Q: What does the study of a defect in HSE06 (on r2SCAN's structures) give for a P vacancy defect in Ca₃AlP₃ (Pnma, No. 62)?
A: The distance of the anion vacancy's deepest level from a band edge, by HSE06 is 0.49 eV.